- (100)-oriented monoclinic V5Pd7 surface (C2/m), 12.2 Å thick film: r²SCAN surface energy 2.24 J/m²
- triclinic Ag2Cd2Ga2TeSe5 (P1): HSE06 energy of formation -0.59 eV per atom